Simulation summary

Mg1 Sc1 Y2 (space group P4mm, tetragonal) by r2SCAN => magnetisation 0.007 T, spin polarisation at Fermi level -7 %
Br1 Ca1 Eu1 N1 (space group R3m, rhombohedral) by r2SCAN => volume 21.5 Å³ per atom
Ge1 Sn1 Tm1 (space group Cmcm, orthorhombic) by r2SCAN => interband ε2 (3 eV) 17, interband ε2 (5 eV) 9.4
Ti7Rh (space group Immm) by r2SCAN => calculated band gap 0.00 eV
Sn3 Sr1 Te4 (space group P4/mmm, tetragonal) by r2SCAN+SOC => valence spin splitting 0.00 meV, valence spin splitting coefficient α 0.00 eV Å, conduction spin splitting 0.00 meV, conduction spin splitting coefficient α 0.00 eV Å
Mn1 P1 Ru1 (space group P21/c, monoclinic) by r2SCAN => mean Bader basin volume (Mn) 9.6 Å³, mean Bader basin volume (Ru) 14.7 Å³, mean Bader basin volume (P) 13.5 Å³
Hf4 S8 Sr1 (space group R-3m, rhombohedral) by r2SCAN => reflectance (450 nm) 30 %, reflectance (550 nm) 17 %, reflectance (633 nm) 13 %, reflectance (650 nm) 12 %
Ba2 La1 O6 Ta1 (space group C2/m, monoclinic) by r2SCAN => electron effective mass 0.81 electron masses
Ce1 Cr2 K1 O8 (space group P-3m1, trigonal) by r2SCAN+U => energy above hull 63 meV/atom, density 3.08 g/cm³
C15H18BrNO4S (space group P21) by HSE06 => calculated least direct gap 4.93 eV, calculated band gap with spin-orbit coupling 4.77 eV
Ir3 Rh7 (space group C2/m, monoclinic) by r2SCAN => states at the Fermi level per eV per atom of its element (Rh 4d) 1.08, states at the Fermi level per eV per atom of its element (Ir 5d) 1.06
YHf (space group P-6m2) by r2SCAN => unscreened plasma energy of free electrons 3.45 eV, least unscreened plasma energy over polarisations 3.39 eV, lowest plasmon 7.80 eV, sunlight absorbed by an opaque piece 44 %, daylight through a 10 nm film 19 %, width of hyperbolic range 0.00 eV